Simulation summary

Calculations on a surface Hf atom (bonded to 6 O, and to F of the adsorbate; 1.2 Å below the adsorbate-free surface's top heavy atom) beside reacted NF3 (split into N (on O) and 3 × F (on Hf)) on bare monoclinic-phase HfO2 (001) substrate (coverage = 0.95/nm2) with PBEsol ΔSCF on r2SCAN+rVV10 geometries (remark: its lab check passed, but had no case like this; the surface is metastable, as it has a lower form; its calibration, in a metal, may not carry over; other products may be lower; less sure for a transition metal in a compound) yield an EB(Hf 4f7/2) (adsorbate-free surface E_vac = 0, calibrated to one experimental line) of 21.86 eV.